DFT results

formula, space group, functional, directionally averaged hole effective mass (harmonic mean) [m0]
C₃Se₂, Cmce, TASK, 0.756